The F primary knock-on atom (PKA) in aluminium fluoride (α-AlF<sub>3</sub>, 2-fold coordinated by Al, 176-atom supercell at 0 K, recoil along [0.7 0.3 -1 0.95], 28° from the nearest bond direction, impact parameter 0.8 Å to the F atom 5.0 Å ahead) was studied in r2SCAN molecular dynamics (remark: not checked against measurements), where its displacement threshold energy E<sub>d</sub> for creating a stable defect of any kind equals 41.0 eV and its threshold displacement energy for Frenkel pair formation (not necessarily involving the struck atom) equals 41.0 eV.